Calculated properties

amorphous In-Ga-Zn-O (In:Ga:Zn = 3:2:1), O atom (bonded to 2 In, 1 Ga and 1 Zn; 2.99 Å from the defect) at an O vacancy holding one H (charge +1; as H on metal; the missing O was bonded to 1 In, 1 Ga and 1 Zn; nearest metals Ga at 1.8 Å, In at 2.1 Å, Zn at 2.3 Å, Ga at 3.1 Å and In at 3.7 Å) by LAK on r2SCAN geometries (remark: such values missed their lab check; a learned potential made the glass) → NQCC C_Q for ¹⁷O -2.36 MHz
quartz (silica) in P3_221, No. 154, fluorine–tin complex (F_O–Sn_Si), total spin moment of 1 μB in the 0 charge state and 0 μB in the -1 charge state, with a metastable structure in the 0 charge state by r²SCAN (remark: it has rearranged away from the named sites) → generalised configuration coordinate offset ΔQ between the 0 and -1 charge states 6.89 amu^½ Å, maximum displacement of any atom between the q = 0 and q = -1 geometries 0.74 angstrom
gaseous TaCl(NH2), name: amidochlorotantalum by binary-encounter-Bethe (BEB) theory on G0W0 levels//ωB97X-D3(BJ) (remark: not checked against measurements; a ground state's spin is unsure; spin-contaminated) → maximum total EI cross section 12.6 Å², position of the maximum in the electron ionisation cross-section 63 eV
parallel bilayer of CdI2-type ZnBr2 midway between AbC AbC and AbC BcA stacking, atomic planes listed from the bottom, A/B/C for anions and a/b/c for cations by r2SCAN+rVV10 (remark: not checked against measurements) → E − E(AbC AbC) 11.15 meV per unit cell, interlayer distance between facing atomic planes 3.392 angstrom
extra Ag atom in borosilicate glass with four B to 15 Si, 0 charge state, average over supercells by PBEsol on r2SCAN geometries (remark: not checked against measurements; the glass is a bond-switching model) → migration barrier over 10 Å from the lowest-energy site 0.28 eV
wet-etch step in which aqueous HF2⁻ breaks the Si-O bond of the SiO2 cluster model SiF3-OSiH3, 2 additional explicit water molecules, 1 M etchant, associative mechanism by PBE0-D3(BJ)/SMD//B3LYP-D4 (remark: this method missed its lab check) → Gibbs free energy of the fourth transition state (Si-O bond cleavage) relative to the separated reactants at 25 °C -15.0 kJ/mol, G(product complex) − G(separated reactants) at 25 °C -31.7 kJ/mol
amorphous In-Ga-Zn-O (In:Ga:Zn = 3:1:2), O atom (bonded to 2 In and 1 Ga; 3.34 Å from the defect) at an O vacancy with one H 4.0 Å away (charge -1; as H on metal; the missing O was bonded to 2 In and 2 Zn; the metals nearest to the vacant site are In at 1.3 Å, In at 1.7 Å, In at 2.8 Å, Zn at 3.8 Å and Ga at 3.8 Å) by r²SCAN (remark: not checked against measurements; a learned potential made the glass; metals trap two of the electrons, and in HSE06 such forms are almost never as stable as charge +1; without the cell's charged background, about 0.2 eV higher per unit of positive charge; with the core hole its sign may differ) → initial-state contribution to the O 1s binding energy shift from the average over O atoms in the defect-free film -0.43 eV, O 1s binding energy shift without final-state effects, relative to the same atom in the absence of the defect -0.24 eV
W(CH3) adsorbed on Si-terminated tetragonal WSi2(112) precovered with 14.5 Si per nm², 1.24 nm² cell by rev-vdW-DF2 (remark: this method missed its lab check on clean surfaces; the surface itself rearranges; the search may have missed a lower arrangement of the layer) → energy of formation from W(s), CH4(g) and H2(g) 1.06 eV, change in adsorption energy relative to the clean surface (positive = weaker binding) 0.07 eV
RuAl(110)/wz-ZnO(0001)/RuAl(110) stack in short circuit, 8 cation layers thick, CsCl-type RuAl strained to match the film, abrupt interfaces, single domain by PBEsol on r2SCAN+rVV10 geometries (remark: the same calculation in HSE06 missed its lab check; the electrode is strained by up to 6.2%; an electrode reconstructed; carriers spilled into the film in r2SCAN+rVV10, so barriers and fields reflect a pinned band edge, not the interface) → Φ_n (P pointing away from the interface) -1.07 eV, electron barrier Φ_e at the interface with positive bound polarization charge -0.06 eV, hole SBH at the interface on the tail side of the polarization vector 1.77 eV, p-type SBH (polarization into the interface) 0.76 eV
Ga vacancy near the pseudomorphic Al0.5Ga0.5N/GaN(0001) interface, 4.1 Å into Al0.5Ga0.5N off interface 1, where GaN presents its Ga face (0001) to Al0.5Ga0.5N, 4×N coordination by HISS (remark: one site in one model; the defect moves or rebonds away from this site; a broken-symmetry spin state; the same calculation in HSE06 missed its lab check) → defect effective U parameter centered on charge state +2 -1.25 eV, defect effective U parameter centered on charge state +1 1.28 eV
gaseous InH3(C2H4), name: (ethylene)trihydridoindium by binary-encounter-Bethe (BEB) theory on G0W0 levels//ωB97X-D3(BJ) (remark: not checked against measurements) → electron-impact TICS at 12 eV 0.688 Å², electron-impact TICS at 15 eV 2.05 Å², electron-impact TICS at 20 eV 4.51 Å², electron-impact TICS at 30 eV 7.98 Å², electron-impact TICS at 50 eV 10.7 Å², electron-impact TICS at 70 eV 11.2 Å²
reaction Hf(cyclo[CCHCHCHCH])Cp(NH)* → Hf(cyclo[CCHCHCHCH])(Cp)* + NH* on Hf/N-terminated HfN(100) by harmonic transition-state theory on optB88-vdW//rev-vdW-DF2 (remark: the same calculation in rev-vdW-DF2 missed its lab check on barriers) → log₁₀ of the forward rate constant k_f (s⁻¹) at 200 °C -12.7, log₁₀ of the forward rate constant k_f (s⁻¹) at 300 °C -8.4, log₁₀ of the forward rate constant k_f (s⁻¹) at 400 °C -5.4, log10 of the backward rate constant in site⁻¹ s⁻¹ at 300 °C and unit coverages 6.8
otherwise clean Ge(001)-2×1, reaction Al(CH3)2* → AlCH3* + CH3* (decomposition of an adsorbed fragment; the group's CH3 moves to a surface Ge atom that is three or more bonds from its site, and its Al atom bonds to a surface Ge atom that is bonded to its site) at neighbouring atoms of two dimers in one row (Ge-Al(CH3)2 and Ge-CH3), 2.56 nm² cell by transition-state theory on rev-vdW-DF2//r2SCAN+rVV10 (remark: r2SCAN+rVV10 missed its lab check on barriers; a higher saddle may lie on the way; may be too high, as neighbouring dimers tilt alike at a saddle; the surface rearranged as it relaxed) → lg(k/s⁻¹), intermediate → TS, at 300 °C 7.7, lg(k/s⁻¹), intermediate → TS, at 400 °C 8.5, lg(k/s⁻¹), intermediate → TS, at 500 °C 9.1
amorphous Ga-Zn-O with Ga:Zn = 1:2, O atom (bonded to 1 Ga and 2 Zn; 3.36 Å from the defect) at interstitial H (charge -1; as a hydroxyl; nearest metals Zn at 2.4 Å, Zn at 2.4 Å, Zn at 2.4 Å, Zn at 2.7 Å and Ga at 2.9 Å) by r²SCAN (remark: not checked against measurements; a learned potential made the glass; it may ionize in a larger cell; metals trap two of the electrons, and in HSE06 such forms are almost never as stable as charge +1; includes a lasting rearrangement of the glass; without the cell's charged background, about 0.2 eV higher per unit of positive charge; with the core hole its sign may differ) → initial-state contribution to the O 1s binding energy shift from the average over O atoms in the defect-free film -0.22 eV, O 1s binding energy shift without final-state effects, relative to the same atom in the absence of the defect 0.10 eV
NH2/NH-terminated β-Si3N4(0001) (6.0 and 6.0 nm⁻², respectively), etch step (*N)2SiF2 + FNO(g) → (*N)SiF3 + *N(NO) (FNO breaking the Si-N back bond; once the site has reacted with 1 HF; the site also has a dative bond to *NH2), lateral cell area of 1.50 nm² by HSE06-D3(BJ)//r2SCAN+rVV10 (remark: r2SCAN+rVV10 missed its lab check on barriers; a lower path may exist) → reaction barrier with respect to the adsorbed reactant 0.74 eV, transition-state energy vs. reactants at infinite separation 0.41 eV, reverse barrier 1.14 eV
interstitially incorporated Ir in amorphous ZrSiO4, charge +1, Fermi level at the gap centre, ⟨lowest-energy site⟩ averaged over the simulation cells by r2SCAN+rVV10 on r2SCAN geometries (remark: not checked against measurements; a learned potential made the glass) → insertion energy relative to bulk Ir 2.72 eV, solution energy (atomic Ir reference) -4.85 eV
amorphous HfO2 with a surface OH density of 6.7 nm⁻², Ti atom (bonded to 4 F, and to 2 O of the surface) of intact adsorbed TiF4, adsorbate coverage of 0.84 per nm² by r2SCAN ΔSCF on r2SCAN+rVV10 geometries (remark: not checked against measurements; one small patch, and a learned potential made the glass; partly dissociated, with a bond stretched by over 18%; a bond of the surface opens; less sure for a transition metal in a compound) → Ti 2p3/2 CLS in the initial-state approximation, relative to Ti bonded to 4 F in an isolated TiF4 molecule -1.10 eV
tetragonal SrTiO3(001) exposing a bare SrO surface plane, etch step F2(g) → 2 F (each on 2 Sr) (F2 breaking its F-F bond), lateral cell area of 1.21 nm² by HSE06-D3(BJ)//r2SCAN+rVV10 (remark: not checked against measurements) → ΔE_rxn (separated reactants → product) -4.20 eV
bare Nb(110) surface, etch step CH3F(g) → CH3 (on 3 Nb) + F (on 3 Nb) (CH3F breaking its C-F bond), lateral cell area of 1.23 nm² by r2SCAN+rVV10 (remark: not checked against measurements) → reaction barrier with respect to the adsorbed reactant 0.39 eV, transition-state energy vs. reactants at infinite separation -0.04 eV, reverse barrier 3.82 eV, overall activation energy, taken as the largest climb from any state to a later one 0.39 eV
Mg-Si co-doped wurtzite Al0.67Sc0.33N with 2.08% Mg and 2.08% Si on the cation sites, cell relaxed to zero stress, single Al30Sc16SiMgN48 SQS, lowest-energy polarization inversion path found with no imposed uniformity, 48 f.u. by r2SCAN+rVV10 → saddle-point volume per cation site 23.11 Å³, c/a ratio at the transition state 1.489, calculated E_g (at the transition state) 3.02 eV
trimolybdenum silicide (Mo3Si) in Pm-3n, No. 223, nitrogen interstitial defect, p(N2) = 1 bar, compound formation neglected by r²SCAN (remark: not checked against measurements) → log10 of the nitrogen solubility (atoms per host atom) at 100 °C -35.8, log10 of the nitrogen solubility (atoms per host atom) at 400 °C -21.5, log10 of the nitrogen solubility (atoms per host atom) at 800 °C -14.8
Si2Cl6(ads) → SiCl2SiCl3(ads) + Cl(ads) on CoSi2(110) with mixed Co/Si termination by rev-vdW-DF2 (remark: not checked against measurements) → reaction energy relative to isolated adsorbed species, without coadsorbate interactions -1.22 eV
HfSiO4 in the amorphous state, reaction Hf-O + HBr → Hf-Br + H-O of one molecule with one Hf-O bond, for a single site chosen for its low-energy transition state, bond length 1.99 Å, the Hf under attack bound to 5 O and the departing O to 1 Si and 1 Hf at 109° to that bond by r2SCAN+rVV10 (remark: a learned potential made the glass) → ΔE_ZPE (free gas + empty glass → pre-reactive complex) 0.06 eV
IGZO (InGaZnO4) in P2/m, No. 10, lithium–fluorine complex (Li_Zn–F_i), no cation disorder, net spin moment per supercell 4 μB in charge state +2 and 3 μB in charge state +1 by DD-r2SCAN (remark: the same atoms are lower as another defect; from an extrapolated curve; such barriers missed their lab check, and real ones can be far lower) → classical electron capture barrier at charge +2 from the configuration coordinate diagram 0.62 eV, Marcus barrier for electron capture in charge state +2 0.91 eV, hole capture barrier E_b (classical, CCD, initial charge state q = +1) 0.05 eV, Marcus-theory energy barrier to hole capture, initial charge +1 0.07 eV
amorphous In-Zn-O with In:Zn = 1:3, O atom (bonded to 1 In and 3 Zn; 3.25 Å from the defect) at an O vacancy (charge +2; the missing O was bonded to 1 In and 3 Zn; nearest metals Zn at 2.3 Å, Zn at 2.3 Å, Zn at 2.5 Å, In at 2.5 Å and Zn at 3.1 Å) by r²SCAN (remark: not checked against measurements; a learned potential made the glass; includes a lasting rearrangement of the glass; without the cell's charged background, about 0.2 eV higher per unit of positive charge; with the core hole its sign may differ) → initial-state contribution to the O 1s binding energy shift from the average over O atoms in the defect-free film -0.02 eV, O 1s binding energy shift without final-state effects, relative to the same atom in the absence of the defect 0.02 eV
amorphous GeSe, reaction Ge-Se + CH3OH → Ge-OCH3 + H-Se of one molecule with one Ge-Se bond, at one 2.41 Å bond picked for a low transition state and for a low product, with the attacked Ge bonded to 1 Se and 3 Ge, and the leaving Se to 2 Ge at an angle of 113° to the bond by rev-vdW-DF2 on r2SCAN+rVV10 geometries (remark: barely checked against measurements; a learned potential made the glass; probably about 0.2 eV too low, to judge by coupled cluster on molecules; the attacked bond doesn't fully break) → transition-state energy relative to the gas-phase molecule and pristine glass 0.71 eV, activation energy E_a from the lowest-energy pre-reaction state at the bond 1.41 eV
reaction Ni(iPr-dad)2* → Ni(CH3CH(CH3)NCHCHNC(CH3)CH3)(iPr-dad)* + H* on Al/Ni-terminated NiAl(110) precovered with 4.9 C2H5 per nm², 1.64 nm² cell, iPr-dad: 1,4-diisopropyl-1,4-diazabutadiene by harmonic transition-state theory on r2SCAN+rVV10//rev-vdW-DF2 (remark: the same calculation in rev-vdW-DF2 missed its lab check on clean surfaces' barriers; the barrier may be too high, as the path starts above the reactants' lowest state; may be too fast, as any rise to the separated fragments isn't counted) → log₁₀ of the forward rate constant k_f (s⁻¹) at 200 °C 0.5, log₁₀ of the forward rate constant k_f (s⁻¹) at 300 °C 2.6, log₁₀ of the forward rate constant k_f (s⁻¹) at 400 °C 4.1, log10 of the reactive sticking probability at 300 °C, assuming no blocking by the layer -10.5
H-covered InP(001)-2×2, neutral O atom on P's site, one H on each dimer, 1.39 nm² cell by HSE06-D3(BJ)//r2SCAN+rVV10 (remark: r2SCAN+rVV10 missed its lab check) → ΔE(9→3) for segregation between atomic layers (negative if favourable) -0.63 eV, subsurface segregation energy from the ninth to the fifth atomic plane (negative if favourable) -0.07 eV, segregation energy E(atomic layer 7) − E(atomic layer 9) -0.12 eV
TaSi2 in P6222, V migration by the interstitial mechanism by r²SCAN → Bader charge on V in the most stable configuration 0.10 e, magnetic moment of V in the lowest-energy state 0 Bohr magnetons, defect relaxation volume in the ground state 19.9 Å³, nearest vanadium-silicon separation in the lowest-energy state 2.17 angstrom, nearest vanadium-tantalum separation in the lowest-energy state 2.59 angstrom
monoclinic β polymorph of Ga2O3 (C2/m) with Ga-site V doping (site fraction 4.17%, dopant density 1.6×10²¹/cm³), ordered array of neutral impurities, 6 nearest-neighbor O, pure host's r2SCAN lattice, local symmetry C_s, spin-orbit coupling neglected by r²SCAN (remark: not checked against measurements) → mean energy of the lowest majority-spin V d level in the conduction band above the valence band edge 3.46 eV, minimum energy of the lowest spin-majority V d level in the CB, measured from the valence band maximum 3.43 eV, top of the lowest vanadium d level, majority spin, in the conduction band, above the valence band edge 3.48 eV, lowest majority-spin V d-level occupancy in the CB 0.0 %, fraction on V of the lowest V d level in the majority-spin conduction band 86 %
antipolar Pbca phase of Hf0.75Zr0.25O2 with Al substituted on 12.5% of the cation sites and 3.12% of the O sites vacant for charge compensation, relaxed lattice parameters and positions (zero stress), one Hf21Zr7Al4O62 SQS, no configurational averaging by r2SCAN+rVV10 → volume per cation 32.66 Å³
CoCl2(10-14) with a single extra CoCl2 formula unit, reaction Co(NMe2)* + Cl* → CoCl(NMe2)(g) at the added Co atom (originally bonded to 4 Cl), lateral cell area of 1.49 nm² by rev-vdW-DF2//r2SCAN+rVV10 (remark: not checked against measurements; its electronic state is in doubt) → energy required for desorption of the etch product 1.94 eV